half-Heusler MnPtSb by LDA → heat of formation -0.15 eV/atom
InAlSe<sub>3</sub> in R-3 by WC → heat of formation -0.70 eV/atom
MnNi<sub>3</sub> in Pmmm by WC (remark: doubtful: it includes the strain energy of another functional's geometry) → heat of formation 0.00 eV/atom
PbSi<sub>3</sub>C<sub>4</sub> in Amm2, Imm2 ordered phase by r²SCAN (remark: doubtful: it includes the strain energy of another functional's geometry) → heat of formation 0.26 eV/atom
ordered Mg<sub>0.625</sub>Zn<sub>0.375</sub>Se<sub>0.75</sub>Te<sub>0.25</sub> in P1, ordered P1 structure with 50% unlike-atom pairs by PET-MAD-S 1.6+D3(BJ) (machine-learned potential) → heat of formation -1.11 eV/atom
SnAl<sub>3</sub> in Cmmm by PBE → heat of formation 0.17 eV/atom
LaNiSi in I41md by LDA → heat of formation -0.73 eV/atom
Mg2AlNbS6 in R3 by PBE → heat of formation -1.08 eV/atom
scandium tantalate (ScTaO<sub>4</sub>) in I-4m2 by AM05 → heat of formation -3.15 eV/atom
tin carbide (SnC) in R3m by LDA (remark: doubtful: it includes the strain energy of another functional's geometry) → heat of formation 1.28 eV/atom
LaPb<sub>2</sub>NbO<sub>6</sub> in Amm2 by PBEsol → heat of formation -2.27 eV/atom
NaPdGa<sub>6</sub> in P4/mmm by PBE → heat of formation -0.25 eV/atom
TiTaSiGe in Pmmm by WC → heat of formation -0.38 eV/atom
germanium difluoride (GeF<sub>2</sub>) in Pnma by rev-vdW-DF2 → heat of formation -2.17 eV/atom [experiment: GeF2 (P212121): formation enthalpy -157.35 kcal/mol (298 K)]
BaPb<sub>3</sub> in Pm-3m by PBEsol → heat of formation -0.41 eV/atom [experiment: BaPb3 (R-3m): formation enthalpy -42 kcal/mol (298 K)]
ordered Cs<sub>3</sub>OI<sub>0.5</sub>Cl<sub>0.5</sub> in P-6m2 by PBE → heat of formation -1.35 eV/atom
LiAgIn<sub>2</sub>S<sub>4</sub> in I-4 by LDA → heat of formation -0.77 eV/atom
MgCu2S2Se in P3m1 by SevenNet-0 (machine-learned potential) → heat of formation -0.50 eV/atom
Ti<sub>4</sub>IrNi<sub>3</sub>Si<sub>4</sub> in Pm by optB86b-vdW (remark: doubtful: it includes the strain energy of another functional's geometry) → heat of formation -0.87 eV/atom
ordered W<sub>0.5</sub>Mo<sub>0.5</sub>PI in P-6m2 by SevenNet-l3i5 (machine-learned potential) (remark: doubtful: it includes the strain energy of another functional's geometry) → heat of formation 0.16 eV/atom
delafossite AuAlO<sub>2</sub> in R-3m by PBE → heat of formation -1.87 eV/atom
InBN<sub>2</sub> in C2/m by rev-vdW-DF2 → heat of formation -0.08 eV/atom
TiIrSi<sub>2</sub> in Pmn2<sub>1</sub> by revPBE (remark: doubtful: it includes the strain energy of another functional's geometry) → heat of formation -0.57 eV/atom
WTaSiN in Pmm2 by revPBE → heat of formation -0.19 eV/atom